When LiAgAl2S4 (I-4) is calculated with AK13, the me* is 0.41 m0.
When La4YAl3O12 (P-1) is calculated with PBEsol, the me* is 1.89 m0.
When Cs3KAg2SbAs (Pm) is calculated with optB86b-vdW (remark: doubtful), the me* is 0.46 m0.
When cubic Ag3InTiSe4 (#215) is calculated with r2SCAN, the me* is 1.29 m0.
We ran r²SCAN+SOC on monoclinic CuCdGaS3 (#8) and found that its me* is 0.14 m0.
When orthorhombic Cs4Mg2Cd2SbAs3 (#42) is calculated with PBEsol, the me* is 0.16 m0.
When monoclinic SnGeSTe (#6) is calculated with rev-vdW-DF2 (remark: doubtful), the me* is 0.27 m0.
We ran LDA on rhombohedral Li2TlAsI6 (#148) and found that its me* is 0.51 m0.